Simulation summary

Mn2Ir9Zn (No. 123); r2SCAN meta-GGA; ΔEf: -0.14 eV atom⁻¹
Cs2K3NaCl6 (No. 12); r2SCAN+rVV10; ΔEf: -2.22 eV atom⁻¹
V6W5Mo (No. 71); r2SCAN meta-GGA; ΔEf: -0.09 eV atom⁻¹
Ca2C2I (P-1); r2SCAN meta-GGA; ΔEf: -0.71 eV atom⁻¹